{"compound": "Zr2TiGeO8", "space_group": "P2", "method": "r2SCAN", "ρ [g cm⁻³]": 5.38, "decomposition energy ΔEd (compound minus competing phases) [meV/atom]": 101, "cohesive energy [eV/atom]": 6.62}
{"compound": "Mn11Pb8", "space_group": "Pnma", "method": "r2SCAN", "ρ [g cm⁻³]": 9.34, "decomposition energy ΔEd (compound minus competing phases) [meV/atom]": 182, "cohesive energy [eV/atom]": 2.87, "total density of states (TDOS) at EF [per eV per atom]": 0.27}
{"compound": "Ag2MgCa6", "space_group": "Immm, orthorhombic", "method": "r2SCAN", "ρ [g cm⁻³]": 2.69, "decomposition energy ΔEd (compound minus competing phases) [meV/atom]": 10, "cohesive energy [eV/atom]": 2.39, "total density of states (TDOS) at EF [per eV per atom]": 0.89}
{"compound": "Zn16Hg8Mg8CSe32", "space_group": "Cm, monoclinic", "system": "non-spin-polarized", "method": "r2SCAN+rVV10", "ρ [g cm⁻³]": 5.63, "cohesive energy [eV/atom]": 2.90}